{"compound": "TiScSe3", "space_group": "No. 12", "method": "r²SCAN", "nearest neighbours (Ti–Se) [Å]": 2.54, "nearest neighbours (Sc–Se) [Å]": 2.67}
{"compound": "ZnPd6Co", "space_group": "No. 123", "method": "r²SCAN", "unscreened plasma energy of free electrons [eV]": 5.64, "least unscreened plasma energy over polarisations [eV]": 5.09, "plasmonic quality −ε1/ε2 at 633 nm": 0.62, "sunlight absorbed by an opaque piece [%]": 30, "daylight through a 10 nm film [%]": 22, "width of hyperbolic range [eV]": 0.00}
{"compound": "TlCsSe", "space_group": "No. 129", "method": "HSE", "calculated band gap [eV]": 1.51}
{"compound": "NpICl3", "space_group": "No. 11", "method": "r²SCAN+rVV10", "formation energy [eV per atom]": -1.88}
{"compound": "NaTl2SbBr6", "space_group": "P21/c", "method": "r²SCAN+rVV10", "formation energy [eV per atom]": -1.01}
{"compound": "Np2PdNaSe4", "space_group": "No. 63", "method": "r²SCAN", "plasma frequency [eV]": 1.54, "rms Fermi velocity [×10⁵ m/s]": 2.30, "resistivity times mean free path [×10⁻¹⁶ Ω m²]": 52.7, "lowest plasma frequency [eV]": 0.59, "highest plasma frequency [eV]": 2.39, "resistivity times mean free path along best axis [×10⁻¹⁶ Ω m²]": 23.2}
{"compound": "CsCr5Te8", "space_group": "C2/m", "method": "r²SCAN+rVV10", "nearest neighbours (Cr–Te) [Å]": 2.70, "nearest neighbours (Cs–Te) [Å]": 3.84}
{"compound": "Mn4V3Ge", "space_group": "No. 47", "method": "r²SCAN", "log moment slope with log volume": 1.18, "hydrostatic bulk modulus [GPa]": 103}
{"compound": "MnBC5O5Cl2", "space_group": "No. 43", "method": "r²SCAN+U+rVV10", "electrons per atom (filled shells, O 2p)": 4.4, "band centre from the valence band top (filled shells, O 2p) [eV]": -5.50, "electrons per atom (filled shells, Cl 3p)": 5.2, "band centre from the valence band top (filled shells, Cl 3p) [eV]": -2.42}
{"compound": "C5H9N2NaO6", "space_group": "P-1", "method": "r²SCAN+rVV10", "electrons per atom (filled shells, C 2p)": 2.6, "band centre from the valence band top (filled shells, C 2p) [eV]": -5.24, "electrons per atom (filled shells, O 2p)": 4.8, "band centre from the valence band top (filled shells, O 2p) [eV]": -3.49, "electrons per atom (filled shells, N 2p)": 2.7, "band centre from the valence band top (filled shells, N 2p) [eV]": -5.26}
{"compound": "PuFeY2O8", "space_group": "No. 65", "method": "HSE", "calculated least direct gap [eV]": 2.72}
{"compound": "SnZnLa2O6", "space_group": "No. 148", "method": "r²SCAN shifted to the HSE06 gap", "refractive index at 589 nm (across c)": 2.11, "refractive index at 589 nm (along c)": 2.03}